DFT results

the reaction AlH(CH3O)* → AlH* + CH3O* on Al-terminated D023-ZrAl3(110)
functional: rev-vdW-DF2
Al-O distance in the transition state (breaking bond): 2.06 Å
magnitude of the transition state's imaginary frequency (rigid slab): 85 cm-1
net Bader charge on the adsorbate in the transition state: -0.78 e
zero-point correction to the forward barrier: -0.02 eV